Simulation summary

Formula	Space group	Functional	Result	expt.
Ta2Ga5	P4/mbm	r²SCAN	ρ_calc 9.96 g/cm3; energy relative to competing phases 8 meV/atom; atomization energy per atom 4.50 eV/atom; N(EF) 0.33 per eV per atom	-
rhombohedral TlTmTe2	R-3m	HSE06+D3	ρ_calc 8.20 g/cm3; energy relative to competing phases -50 meV/atom	density 7.58 g/cm³ (α-NaFeO2 type, X-ray density)
cuspidine-type Gd4Ga2O9	-	r²SCAN	ρ_calc 6.98 g/cm3; energy relative to competing phases 27 meV/atom; atomization energy per atom 6.35 eV/atom	-
trigonal Y2Pd12Ge7	P-3	r²SCAN	ρ_calc 9.41 g/cm3; energy relative to competing phases -2 meV/atom; atomization energy per atom 4.72 eV/atom; N(EF) 0.29 per eV per atom	-
monoclinic Mg2GaSbN4	Pc	r²SCAN	ρ_calc 4.77 g/cm3; energy relative to competing phases -15 meV/atom; atomization energy per atom 4.07 eV/atom	-
monoclinic Ba2CoSi2O7	-	r2SCAN+U	ρ_calc 4.64 g/cm3; energy relative to competing phases -20 meV/atom	-
trigonal NaCe(SO4)2·H2O	P32	r2SCAN+U	ρ_calc 3.40 g/cm3; energy relative to competing phases -8 meV/atom	NaCe(SO4)2(H2O) (P3121): density 3.378 g/cm³ (single crystal, X-ray density, X-ray diffraction)
NaYMnWO6	P21	r2SCAN+U	ρ_calc 6.24 g/cm3; energy relative to competing phases -14 meV/atom	-
tetragonal Na3BeH5	I4/mcm	r2SCAN+rVV10	ρ_calc 1.42 g/cm3; energy relative to competing phases 6 meV/atom; atomization energy per atom 2.42 eV/atom	-
tetragonal ordered MgTe0.2Se0.8	I-4m2	r2SCAN+rVV10	ρ_calc 3.43 g/cm3; energy relative to competing phases 30 meV/atom; atomization energy per atom 3.59 eV/atom	-
orthorhombic Th3Si4	Immm	r²SCAN	ρ_calc 8.47 g/cm3; energy relative to competing phases 10 meV/atom; atomization energy per atom 5.90 eV/atom; N(EF) 0.60 per eV per atom	-
Heusler Co2FeGe	Fm-3m	PBEsol	ρ_calc 9.07 g/cm3; energy relative to competing phases -7 meV/atom; N(EF) 0.90 per eV per atom	-
monoclinic CoV2Se4	C2/m	r²SCAN	ρ_calc 5.99 g/cm3; energy relative to competing phases 19 meV/atom; atomization energy per atom 4.25 eV/atom	-
hexagonal ThNi2H6	P6/mmm	r²SCAN	ρ_calc 8.22 g/cm3; energy relative to competing phases -71 meV/atom; atomization energy per atom 3.65 eV/atom; N(EF) 0.26 per eV per atom	-
Mn2Ir4GaGe	R-3m	r²SCAN	ρ_calc 15.24 g/cm3; energy relative to competing phases 23 meV/atom; atomization energy per atom 5.64 eV/atom; N(EF) 0.20 per eV per atom	-
wurtzite cadmium sulfide	P63mc	r2SCAN+rVV10	ρ_calc 4.79 g/cm3; energy relative to competing phases -395 meV/atom; atomization energy per atom 2.99 eV/atom	density 4.82 g/cm³ (300 K), cohesive energy 2.84 eV per atom (heats of formation)